r²SCAN predicts that Y5ZrZn6 [Cmmm] has a number of electrons in occupied 4d states per Y atom of 2.5, a centre of gravity of the occupied Y 4d states with respect to the Fermi energy of -1.75 eV, a number of electrons in occupied 4d states per Zr atom of 3.4, a centre of gravity of the occupied Zr 4d states with respect to the Fermi energy of -1.45 eV, a number of electrons in occupied 3d states per Zn atom of 9.9 and a centre of gravity of the occupied Zn 3d states with respect to the Fermi energy of -7.19 eV.
r²SCAN predicts that KHPO3F [P21] has a number of electrons in occupied 2p states per O atom of 5.0, an occupied O 2p band center relative to the valence band maximum of -2.33 eV, a number of electrons in occupied 2p states per F atom of 5.6 and an occupied F 2p band center relative to the valence band maximum of -4.98 eV.
r²SCAN predicts that CaAuZn2Si [I4mm] has a number of electrons in occupied 5d states per Au atom of 9.8, a centre of gravity of the occupied Au 5d states with respect to the Fermi energy of -5.09 eV, a number of electrons in occupied 3d states per Zn atom of 10, a centre of gravity of the occupied Zn 3d states with respect to the Fermi energy of -7.52 eV, a number of electrons in occupied 3p states per Si atom of 4.1 and a centre of gravity of the occupied Si 3p states with respect to the Fermi energy of -2.94 eV.
r²SCAN gives HfZr9Zn2 [P4/mmm] a number of electrons in occupied 5d states per Hf atom of 3.0, a centre of gravity of the occupied Hf 5d states with respect to the Fermi energy of -1.48 eV, a number of electrons in occupied 4d states per Zr atom of 3.2, a centre of gravity of the occupied Zr 4d states with respect to the Fermi energy of -1.38 eV, a number of electrons in occupied 3d states per Zn atom of 9.9 and a centre of gravity of the occupied Zn 3d states with respect to the Fermi energy of -6.81 eV.
r²SCAN gives MgTe6O13 [R-3] a number of electrons in occupied 5s states per Te atom of 1.4, an occupied Te 5s band center relative to the valence band maximum of -8.16 eV, a number of electrons in occupied 5p states per Te atom of 1.9, an occupied Te 5p band center relative to the valence band maximum of -4.38 eV, a number of electrons in occupied 2p states per O atom of 5.0 and an occupied O 2p band center relative to the valence band maximum of -2.83 eV.
r2SCAN+rVV10 predicts that Ba3SmInS6 [R-3c] has a number of electrons in occupied 3p states per S atom of 5.1 and an occupied S 3p band center relative to the valence band maximum of -1.35 eV.
r2SCAN+rVV10 gives ordered CdSn0.5Si0.5As2 [I-42m] a number of electrons in occupied 4s states per As atom of 1.7, a centre of gravity of the occupied As 4s states with respect to the Fermi energy of -11.07 eV, a number of electrons in occupied 4p states per As atom of 4.0 and a centre of gravity of the occupied As 4p states with respect to the Fermi energy of -2.91 eV.
r²SCAN gives SrNp2N4 [Cmcm] a number of electrons in occupied 6d states per Np atom of 1.8, an occupied Np 6d band center relative to the valence band maximum of -3.23 eV, a number of electrons in occupied 5f states per Np atom of 3.8, an occupied Np 5f band center relative to the valence band maximum of -1.20 eV, a number of electrons in occupied 2p states per N atom of 3.8 and an occupied N 2p band center relative to the valence band maximum of -2.59 eV.